Crystal & Space group & System & Functional & Remark & Result \\
\hline
rutile TiO$_{2}$ & P4$_{2}$/mnm & Pt substitutional on Ti, charge -2, atom: O with 2 Ti at 1.89 Å and 1 Pt at 2.05 Å, 2.1 Å from the defect & PBEsol ΔSCF on r2SCAN geometries & such values missed their lab check; the ground state's spin is unsure; less sure, as charge may have moved towards the hole & O 1s core-level shift relative to the perfect crystal 0.34 eV \\
amorphous HfO$_{2}$ film on amorphous In$_{2}$O$_{3}$ & - & O atom (bonded to 3 In at 2.08 to 2.19 Å; 3.0 Å from the defect's centre; 3.1 Å into the amorphous In2O3 from the interface) at an In vacancy with added 3 H (charge +2; 3.5 Å into the amorphous In2O3 from the interface) in a stack & HSE06 ΔSCF & atoms' shifts narrowly missed their lab check; one small model of the interface; includes a wider rearrangement of the stack & O 1s BE shift vs. the same atom without the defect 0.17 eV \\
MgO & Fm-3m & F on O's site next to Na on Mg's site, charge 0, atom: O with 5 Mg at 2.00 to 2.09 Å and 1 Na at 2.19 Å, 2.2 Å from the defect & r2SCAN ΔSCF & such values missed their lab check & O 1s core-level shift relative to the perfect crystal -0.47 eV; initial-state O 1s binding-energy shift with respect to the pristine crystal -0.52 eV; core-hole screening component of the oxygen 1s XPS chemical shift vs. the defect-free crystal 0.05 eV \\
Si$_{2}$N$_{2}$O-covered Si(001) & - & O atom (bonded to 3 Si at 1.77 to 1.87 Å; 0.7 Å from the defect's centre; 3.2 Å into the amorphous Si2N2O from the interface) at an N vacancy (charge +1; 2.7 Å into the amorphous Si2N2O from the interface) in a stack & PBEsol ΔSCF on HSE06 geometries & atoms' shifts narrowly missed their lab check; one small model of the interface; atoms move off their sites & O 1s BE shift vs. the same atom without the defect 1.95 eV; initial-state contribution to the O 1s core-level shift relative to the same atom without the defect 2.28 eV; final-state contribution to the O 1s core-level shift relative to the same atom without the defect -0.33 eV \\
amorphous Ga$_{2}$O$_{3}$ & - & O atom (of a hydroxyl; neighbours Ga at 1.91 Å (which has 3 O), Ga at 2.00 Å (5 O); H at 0.963 Å; 0.96 Å from the defect) at interstitial H (charge -1; as a hydroxyl; nearest metals Ga at 2.5 Å, Ga at 2.6 Å, Ga at 3.1 Å, Ga at 3.1 Å and Ga at 3.2 Å) & r2SCAN ΔSCF & a learned potential made the glass; metals trap two of the electrons; includes a lasting rearrangement of the glass; without the cell's charged background, about 0.2 eV higher per unit of positive charge & O 1s BE shift vs. mean O BE of the defect-free film 0.39 eV \\
amorphous oxide of Ga and Zn in the atomic ratio 5:1 & - & O atom (neighbours Ga at 1.80 Å (which has 4 O), Ga at 1.83 Å (4 O); 2.47 Å from the defect) at interstitial H (charge -1; as H on metal; nearest metals Ga at 1.6 Å, Ga at 1.6 Å, Ga at 2.9 Å, Ga at 3.0 Å and Ga at 3.3 Å) & HSE06 ΔSCF on r2SCAN geometries & not checked against measurements; a learned potential made the glass; usually not the lowest form at this charge; without the cell's charged background, about 0.2 eV higher per unit of positive charge & O 1s BE shift vs. mean O BE of the defect-free film -1.45 eV \\
ZnO(10$\bar{1}$0) (wurtzite), fluorinated, 11.9 F per square nanometre & - & O atom (bonded to H and C, and to Zn of the surface; donating an H bond to O) of intact adsorbed EtOH, 0.75 nm⁻² coverage & PBEsol ΔSCF on r2SCAN+rVV10 geometries & not checked against measurements; the surface is metastable, as it has a lower form & O 1s XPS binding-energy shift relative to O bonded to H and C in gaseous ethanol -0.11 eV \\
amorphous In-Zn oxide (In:Zn = 2:1) & - & O atom (neighbours In at 2.03 Å (which has 4 O), In at 2.05 Å (4 O), In at 2.17 Å (6 O); 2.59 Å from the defect) at an O vacancy (charge +2; the missing O was bonded to 4 In; nearest metals In at 2.4 Å, In at 2.5 Å, In at 2.5 Å, In at 2.7 Å and Zn at 3.5 Å) & HSE06 ΔSCF on r2SCAN geometries & not checked against measurements; a learned potential made the glass; without the cell's charged background, about 0.2 eV higher per unit of positive charge & O 1s BE shift vs. mean O BE of the defect-free film 0.27 eV \\
Si$_{4}$O$_{5}$N$_{2}$-covered Si(001) & - & O atom (bonded to 3 Si at 1.77 to 1.93 Å; 2.6 Å from the defect's centre; 0.6 Å into the Si from the interface) at interstitial H (charge +1; 0.1 Å into the Si from the interface) in a stack & PBEsol ΔSCF on HSE06 geometries & atoms' shifts narrowly missed their lab check; one small model of the interface; includes a wider rearrangement of the stack; atoms move off their sites & O 1s BE shift vs. the same atom without the defect 1.60 eV; initial-state contribution to the O 1s core-level shift relative to the same atom without the defect 2.19 eV; final-state contribution to the O 1s core-level shift relative to the same atom without the defect -0.59 eV \\
amorphous oxide of In and Zn in the atomic ratio 5:1 & - & O atom (neighbours In at 2.10 Å (which has 5 O), Zn at 2.10 Å (4 O), In at 2.11 Å (6 O), In at 2.40 Å (6 O); 3.01 Å from the defect) at an O vacancy holding one H (charge +1; as H on metal; the missing O was bonded to 4 In; nearest metals In at 2.0 Å, In at 2.4 Å, In at 2.5 Å, In at 2.7 Å and Zn at 3.1 Å) & HSE06 ΔSCF on r2SCAN geometries & not checked against measurements; a learned potential made the glass; without the cell's charged background, about 0.2 eV higher per unit of positive charge & O 1s BE shift vs. mean O BE of the defect-free film 0.24 eV \\
a-In–Ga–Zn–O with cation ratio In:Ga:Zn = 1:3:2 & - & O atom (neighbours Ga at 1.79 Å (which has 4 O), Ga at 1.86 Å (4 O), Ga at 2.02 Å (5 O)), pristine structure from quench run 6 & LAK ΔSCF on r2SCAN geometries & not checked against measurements; a learned potential made the glass & O 1s BE shift vs. mean O BE of the defect-free film 0.36 eV \\
SiO$_{2}$/GaN (polar faces) & - & O atom (bonded to 3 Si at 1.76 to 1.79 Å; 2.4 Å from the defect's centre; 1.3 Å into the amorphous SiO2 from the interface at the N face (000-1) of GaN) at an O vacancy (charge +2; 2.7 Å into the amorphous SiO2 from the interface at the N face (000-1) of GaN) in a stack & r2SCAN ΔSCF on HSE06 geometries & atoms' shifts narrowly missed their lab check; one small model of the interface & O 1s BE shift vs. the same atom without the defect 2.77 eV \\